Computed values

Crystal; Symmetry; Case; Functional; Remark; Result
WMo3Te8; P-6m2, hexagonal; neutral vacancy on the Te sublattice (V_Te) (site 4 of 4), 36 atoms/cell; rev-vdW-DF2; -; "average outward displacement of the defect's nearest neighbors 0.480 Å; displacement d_max of the most displaced host atom 1.765 Å"
PbGeSi8; Cm, monoclinic; -; PBEsol; -; calculated VBM–CBM gap 0.00 eV
GaAlP2; Pmn2_1, orthorhombic; -; rSCAN; doubtful: it includes the strain energy of another functional's geometry; formation energy from the elements -0.64 eV/atom
Pb4HfZr3O12; I4mm, tetragonal; -; SevenNet-0 (machine-learned potential); -; atomic volume 15.1 Å^3/atom
La2FeCoSi2; P-4m2; Au substituting for Co, 1 in 4; PBEsol; -; "a 3.994 Å; lattice constant c 7.285 Å; mean dopant-site bond length (CN = 4) 2.493 Å; lattice volume change on a per-atom basis 1.592 %"
Sr2TiSnO6; P4/mbm, tetragonal; (100) slab, film thickness 5.7 Å; optB88-vdW; -; electron affinity χ 2.72 eV
CoPtCu; P3m1; -; SevenNet-l3i5 (machine-learned potential); -; bulk modulus 259 GPa
orthorhombic nickel monogermanide; Pnma, orthorhombic; -; PBEsol; -; electronic density of states near the Fermi level (within about 0.2 eV) 0.300 states/eV per atom